Calculations on FeCo4Ni4 in I4/mmm with r2SCAN yield a density of 9.04 g/cm³, an energy above the convex hull of competing phases of 53 meV per atom, an energy of cohesion of 4.70 eV atom⁻¹ and a N(EF) of 0.99 per eV per atom.
Calculations on V_O in tetragonal Pb4Zr3TiO12 in I4mm with r2SCAN, against HSE06's band edges yield an EC − ED of the O vacancy of 0.61 eV and an energy separation between the deepest defect level and the nearest band edge of 0.61 eV.
With r2SCAN, we obtain for tetragonal MgBeTe2 in I-42d an E_f of -0.72 eV atom⁻¹.
Calculations on tetragonal Ag2MgGeSe4 in I-4 with r2SCAN+rVV10 yield a frequency of the lowest Γ-point optical mode of 14 cm⁻¹ and a max. Gamma-point phonon frequency (incl. LO/TO splitting) of 306 cm⁻¹.
Calculations on the (010) surface of SrCa3Ti4O12 in Pm with r2SCAN yield a valence band maximum below the vacuum level of 4.60 eV.
With r2SCAN, we obtain for orthorhombic PtGaO4 in Cmmm a modulus of rigidity of 88 GPa and a Young modulus of 232 GPa.
Calculations on orthorhombic Hg2SiO4 in Fddd with DD-r2SCANH with spin-orbit coupling yield a calculated band gap Eg of 3.93 eV.
Calculations on tetragonal CuAlSnS4 in P4122 with HSE06 yield a calculated band gap Eg of 1.76 eV.